Computed values

Task: estimate the r2SCAN result for a Ga atom (bonded to 5 O; 2.80 Å from the defect) at interstitial H (charge -1; as a hydroxyl; nearest metals In at 2.6 Å, Zn at 2.6 Å, Ga at 2.7 Å, Ga at 2.8 Å and In at 3.0 Å) in a-InGaZnO4 (remark: not checked against measurements; a learned potential made the glass; metals trap two of the electrons, and in HSE06 such forms are almost never as stable as charge +1; includes a lasting rearrangement of the glass; without the cell's charged background, about 0.2 eV higher per unit of positive charge; with the core hole its sign may differ).
Answer: initial-state Ga 1s binding-energy shift (relative to its element's mean in the defect-free film) 0.27 eV and initial-state Ga 1s binding-energy shift (relative to the same atom without the defect) 0.07 eV

Task: estimate the HSE06 + Boltzmann transport with a constant mean free path result for orthorhombic KGa [#62] (r2SCAN structure, axes b < c < a) (remark: not checked against measurements; this method found a gap on its coarse mesh, which may be false).
Answer: transverse orbital magnetoresistance Δρ/ρ (averaged over three axes, with field times mean free path at 100 T nm) 7.2 %, transverse orbital magnetoresistance Δρ/ρ (averaged over three axes, with field times mean free path at 1000 T nm) 120 %, longitudinal orbital magnetoresistance Δρ/ρ (averaged over three axes, with field times mean free path at 100 T nm) 3.8 % and longitudinal orbital magnetoresistance Δρ/ρ (averaged over three axes, with field times mean free path at 1000 T nm) 39 %

Task: estimate the r2SCAN-D4//ωB97X-D3(BJ) result for gas-phase ligand exchange between Nb(CH3O)5 and BH3 to form NbH(CH3O)4 and BH2OCH3 (remark: not checked against measurements).
Answer: reaction enthalpy at 298 K -32.7 kJ/mol

Task: estimate the HSE06 result for Ca2Zn3Sn6 [Cmcm] (r2SCAN structure, axes c < a < b).
Answer: product ρλ of resistivity and mean free path (constant mean free path, along a) 28.3 ×10⁻¹⁶ Ω m², product ρλ of resistivity and mean free path (constant mean free path, along b) 52.7 ×10⁻¹⁶ Ω m², product ρλ of resistivity and mean free path (constant mean free path, along c) 27.1 ×10⁻¹⁶ Ω m² and product ρλ of resistivity and mean free path (constant mean free path, from the conductivity's mean over directions) 32.9 ×10⁻¹⁶ Ω m²

Q: What does PBEsol give for a (001)-oriented TiO2/GeO2 superlattice in the rutile structure (3 and 1 cation planes in turn, stress-free, space group Amm2, the ideal rutile cell's axes a ≤ b, single domain at 0 K and fixed strain) (remark: the same calculation in r2SCAN+rVV10 missed its lab check; the cell is polar, so this may be a frozen ferroelectric's response; undoped rutile TiO2 comes out much too soft)?
A: The lowest principal static permittivity is 52.6, the middle principal static permittivity is 55.9 and the highest principal static permittivity is 135.

Q: What does HSE06 on r2SCAN geometries give for a Zn atom (bonded to 4 O; 2.60 Å from the defect) at interstitial H (charge -1; as a hydroxyl; nearest metals In at 2.6 Å, Zn at 2.6 Å, In at 2.6 Å, Zn at 2.7 Å and In at 2.9 Å) in amorphous In-Zn oxide (In:Zn = 1:1) (remark: such values missed their lab check; a learned potential made the glass; it may ionize in a larger cell; metals trap two of the electrons, and in HSE06 such forms are almost never as stable as charge +1)?
A: The quadrupole coupling C_Q of ⁶⁷Zn is 14.6 MHz.

Q: What does transition-state theory on rev-vdW-DF2//r2SCAN+rVV10 give for the reaction O-[C3H9Si]* + HfCl4 → O-HfCl3* + [C3H9Si]Cl at a full inhibitor layer of (dimethylamino)trimethylsilane (bound by SiMe3(NMe2) + H* → SiC3H9* + C2H7N; 2.7 per nm²), less one molecule per cell, on a-Al2O3 (7.2 OH/nm²) (1.11 nm² cell, gas at 10 Pa) (remark: not checked against measurements; one patch of a glass that a learned potential made; the slab has a lower form; with estimated vibrations)?
A: The log10 of the rate constant of the reaction from the adsorbed state in s⁻¹ (250 °C) is -3.6.

Task: estimate the TASK on r2SCAN geometries result for InGaZnO4 (R3m) with Ge on 25% of the In sites (3.1×10²¹ cm⁻³) (crystal with Ga and Zn in separate layers, periodic array of neutral dopants, at the undoped r2SCAN lattice, no spin-orbit coupling) (remark: the same calculation in HSE06 missed its lab check).
Answer: calculated change in the band gap on doping (between the host-like band edges) -0.469 eV

Task: estimate the r2SCAN result for F on C's site next to N on C's site in 4H-SiC [P63mc] (4H polytype, charge 0, C1 symmetry, atom: the defect's F, with 2 Si as neighbours).
Answer: bond angle Si-F-Si 126 degrees

Task: estimate the HSE06 result for Ga-site Si in free-standing GaS single layer (remark: such values missed their lab check).
Answer: transition level above valence band (+1/0) 2.47 eV, transition level below conduction band (+1/0) 0.77 eV, transition level relative to the vacuum level (+1/0) -4.31 eV, transition level above valence band (0/-1) 2.61 eV, transition level below conduction band (0/-1) 0.62 eV and transition level relative to the vacuum level (0/-1) -4.16 eV

Task: estimate the rev-vdW-DF2//r2SCAN+rVV10 result for the etch step *MgBr + HBr(g) → *MgBr-Br + H (on 1 O) (HBr splitting its H-Br bond; once the site has reacted with 1 HBr) on bare MgO(100) slab (1.41 nm² cell) (remark: not checked against measurements).
Answer: adsorption energy before reaction (negative if bound) -0.67 eV

Q: What does PBE0-D3(BJ)//ωB97X-D3(BJ) give for the gas-phase ion-pair formation e⁻ + GaMeCl → GaCl⁻ + CH3⁺ + e⁻ (remark: not checked against measurements)?
A: The thermochemical threshold energy at 0 K is 10.62 eV.

Task: estimate the HSE06 on r2SCAN geometries result for an O atom (bonded to 1 In and 2 Ga at 1.88 to 2.17 Å) in amorphous 2:3:1 indium-gallium-zinc oxide (defect-free, quenched sample 2) (remark: such values missed their lab check; a learned potential made the glass).
Answer: quadrupole coupling C_Q of ¹⁷O 5.06 MHz

Q: What does RPBE ΔSCF on r2SCAN+rVV10 geometries give for an F atom (bonded to W; F-W 1.83 Å; one of 2 alike) of intact adsorbed WF6 on bare (010) surface of NiSi (space group Pnma, b < a and b < c) (coverage 0.89 per nm²) (remark: its lab check passed, but had no case like this; the thin slab distorts; the surface is metastable, as it has a lower form; partly dissociated, with a bond stretched by over 18%; at best metastable, as a reacted form is lower)?
A: The core-level F 1s binding energy (from the Fermi level, calibrated to one measured line) is 685.10 eV.

Q: What does rev-vdW-DF2 give for N2H4/β-Mo2N(001) (mixed Mo/N termination)?
A: The zero-point energy change on adsorption is 0.08 eV, the net Bader charge on the adsorbate is 0.04 e, the work function change on adsorption (one adsorbate per 1.08 nm²) is -0.93 eV and the highest harmonic wavenumber of the adsorbate is 3372 cm-1.

Task: estimate the PW6B95-D3(BJ)//ωB97X-D3(BJ) result for the gas-phase silylation Pt(MeCp)(CH3)3 + SiH2Cl2 → Pt(SiHCl2)(MeCp)(CH3)2 + CH4 (remark: not checked against measurements).
Answer: reaction enthalpy at 298 K -158.2 kJ/mol

Q: What does r2SCAN+rVV10 give for atomic Cl adsorbed on GaAs(100)-(2×2), ending in As-S pairs (coverage 0.78 per nm²)?
A: The net Bader charge on the adsorbate is -0.50 e, the vacuum level shift on adsorption is 0.18 eV and the magnitude of the adsorbate's Hirshfeld spin moment is 0.11 μB.

Q: What does r2SCAN give for a complex of the H interstitial and Be substituting for Ga in monoclinic Ga2O3 (charge +1, at a 4-fold site of Ga, C1 symmetry, local vibrational mode: the 3rd highest of 3, mainly a stretch of O-Be) (remark: may lie within the host's longitudinal optical band)?
A: The share of the mode's kinetic energy (on the defect's Be) is 0.52, the share of the mode's kinetic energy (on an O 1.58 Å from the defect's Be) is 0.23 and the share of the mode's kinetic energy (on the defect's H) is 0.06.

Q: What does ωB97M-V/C-PCM//B3LYP-D4 give for the aqueous cleavage of the Ga-Sb bond of Ga(OH)2(H2O)-SbH2 (a cluster model of GaSb) by HF (3 further explicit waters, etchant at 1 mol/L, a path on which the metal first binds the new group) (remark: this method missed its lab check; includes the metal's uptake of water; the metal may hold too few waters)?
A: The Gibbs energy of the reactant complex relative to the separated reactants (25 °C) is -4.6 kJ/mol, the Gibbs energy of the first transition state relative to the separated reactants (Ga-F forms, Ga-O breaks and 3 H transfers, 25 °C) is 17.8 kJ/mol, the Gibbs energy of the first intermediate relative to the separated reactants (with the bond whole and a new group other than water on the metal, 25 °C) is -40.6 kJ/mol, the Gibbs energy of the second transition state relative to the separated reactants (Ga-Sb breaks, 25 °C) is 73.5 kJ/mol, the Gibbs energy of the second intermediate relative to the separated reactants (with the bond broken and a new group other than water on the metal, 25 °C) is 69.7 kJ/mol and the Gibbs energy of the third transition state relative to the separated reactants (H transfer, 25 °C) is 72.6 kJ/mol.

Q: What does transition-state theory on HSE06-D3(BJ)//r2SCAN+rVV10 with a CCSD(T) cluster correction give for the etch step (*O)3Si(OCH3) + H2O(g) → (*O)3Si(OH) + CH3OH(g) (H2O replacing OCH3) on hydroxylated α-cristobalite SiO2(101) (4.9 OH/nm², single silanols) (1.63 nm² cell) (remark: r2SCAN+rVV10 missed its lab check on barriers)?
A: The log10 of the rate of crossing the barrier in s⁻¹ (from the gas at 1 Torr, per free site, 25 °C) is -16.7, the log10 of the rate of crossing the barrier in s⁻¹ (from the gas at 1 Torr, per free site, 250 °C) is -8.9, the log10 of the rate of crossing the barrier in s⁻¹ (from the gas at 1 Torr, per free site, 600 °C) is -4.6, the log10 of the rate constant of crossing the barrier in s⁻¹ (from the adsorbed state, 25 °C) is -16.2, the log10 of the rate constant of crossing the barrier in s⁻¹ (from the adsorbed state, 250 °C) is -4.0 and the log10 of the rate constant of crossing the barrier in s⁻¹ (from the adsorbed state, 600 °C) is 2.4.

Task: estimate the r2SCAN ΔSCF on r2SCAN+rVV10 geometries result for a C atom (bonded to H and 2 N) of intact adsorbed imidazole on HfO2(-111) (monoclinic, hydroxylated, 2.3 terminal OH nm⁻² + 2.3 bridging OH nm⁻²) (coverage 0.76 per nm²) (remark: its lab check passed, but had no case like this).
Answer: core-level C 1s binding energy (from the vacuum level of the adsorbate-free surface, calibrated to one measured line) 292.26 eV

Q: What does r2SCAN+rVV10 give for MoOCl4 adsorbed on bare Cu(111) surface (0.88 nm² cell)?
A: The shortest distance from the molecule's Cl to the surface's Cu is 2.34 Å, the shortest distance from the molecule's Mo to the surface's Cu is 3.08 Å, the elongation of the molecule's most stretched Mo-Cl bond on adsorption is 7 % and the net Bader charge of the adsorbed molecule is -1.02 e.

Task: estimate the transition-state theory on rev-vdW-DF2//r2SCAN+rVV10 result for the reaction Si3H8(g) + H* → Si2H5* + SiH4(g) (exchange with a surface group; the molecule's Si atom gives one of its own H atoms to the leaving group, and takes the surface's) at a surface Ge atom next to Si on Si(001)-2x1:H (2.36 nm² cell) (remark: not checked against measurements).
Answer: log10 of the rate constant of crossing the barrier in s⁻¹ (from the adsorbed state, 800 °C) 5.2 and log10 of the rate constant of crossing the barrier in s⁻¹ (from the adsorbed state, 1000 °C) 6.4

Q: What does r2SCAN-D4//ωB97X-D3(BJ) give for the reaction CoF2Cl(g) + e⁻ → CoF2⁺(g) + Cl(g) + 2e⁻ (remark: not checked against measurements)?
A: The thermochemical threshold energy at 0 K is 13.25 eV.

Q: What does r2SCAN on r2SCAN+rVV10 geometries give for the reaction Si-O + H2O → Si-OH + H-O of one molecule with one Si-O bond in fluorosilicate glass (SiOF) with 7 atomic percent fluorine (model composition Si36F8O68) (at one 1.63 Å bond picked as typical, with the attacked Si bonded to 4 O, and the leaving O to 2 Si at an angle of 130° to the bond) (remark: not checked against measurements; the glass is a bond-switching model)?
A: The energy of the molecule beside the bond before it reacts (relative to the free gas and the empty glass) is 0.45 eV.

Q: What does r2SCAN on HSE06 geometries give for Ga substituting for Si in β-Si3N4 (charge 0, spin 1/2, about Cs symmetry, nucleus: Si with 4 N at 1.68 to 1.76 Å, 3.48 Å from the atom with the most spin, mean of 2 alike)?
A: The net spin on the atom (in its Voronoi cell) is 0.000 electrons.

Task: estimate the ωB97X-D3(BJ) result for the reactant adduct in the vapor-phase protolysis step GaF3 + CH3OH → Ga(CH3O)F2 + HF (singlet).
Answer: H-F distance (bond that the reaction forms) 2.60 Å and H-F Mayer bond order (bond that the reaction forms) 0.00

Q: What does r2SCAN + harmonic transition-state theory give for an O vacancy near the interface of SiO2 on Si(001) (1.3 Å into the amorphous SiO2 from interface 1, total charge +1, reaction: Si-H-Si → Si-Si + H on a nearby anion) (remark: one path at one site in one model; only H's modes are counted; no tunnelling; not checked against measurements)?
A: The kinetic isotope effect on the forward rate, hydrogen over deuterium (at 125 °C) is 2.0 and the kinetic isotope effect on the forward rate, hydrogen over deuterium (at 400 °C) is 1.6.

Q: What does RPBE-D3//r2SCAN+rVV10 give for InCl3 on hydroxylated wz-ZnO(0001) with 5.6 nm⁻² bridging OH (coverage 0.92 per nm², intact) (remark: not checked against measurements; the slab has an unscreened polarization field; counts from the monomer, though the vapour can be largely dimers; a bond of the surface opens)?
A: The adsorption energy (negative if bound) is -3.48 eV.

Task: estimate the r2SCAN result for an O atom (bonded to 4 In; 2.49 Å from the defect) at interstitial H (charge -1; as H on metal; nearest metals In at 1.8 Å, In at 1.9 Å, Ga at 3.1 Å, In at 3.2 Å and In at 3.4 Å) in amorphous indium-gallium oxide (3:1 In:Ga) (remark: such values missed their lab check; a learned potential made the glass; usually not the lowest form at this charge; includes a lasting rearrangement of the glass).
Answer: quadrupole coupling C_Q of ¹⁷O -2.98 MHz and field-gradient asymmetry η 0.31

Task: estimate the RPBE result for the Mg_Cu substitutional defect at the (101) symmetric [010]-tilt grain boundary in θ-CuAl2 (one solute atom per 0.92 nm²) (remark: not checked against measurements; a lower structure of the clean boundary exists).
Answer: Rice-Wang change in the work of separation per solute atom (negative if embrittling) (solute at its most stable site on either fracture surface) -0.96 eV

Task: estimate the r2SCAN result for Mg and Ti co-doped wurtzite AlN (8.33% and 8.33% of cation sites, respectively) ((0001) film at -1% biaxial strain, one quasi-random Al40Mg4Ti4N48 cell) (remark: the same calculation in r2SCAN+rVV10 missed its lab check).
Answer: electromechanical coupling kt² 6.9 %